Simulation summary

Formula & Space group & Case & Method & Remark & Vacuum work function [eV] \\
\hline
NaLaAg2Zn2 & No. 8 & (010) face, 4.7 Å thick film & PBE & - & 3.02 \\
HfSeTe & - & sheet & WC & - & 4.83 \\
Hf2Te3S3 & No. 6 & 2D form, thickness 1 layer & LDA & doubtful & 5.12 \\
Co2C & No. 58 & (100) face, 10.8 Å thick film & r2SCAN & doubtful & 4.38 \\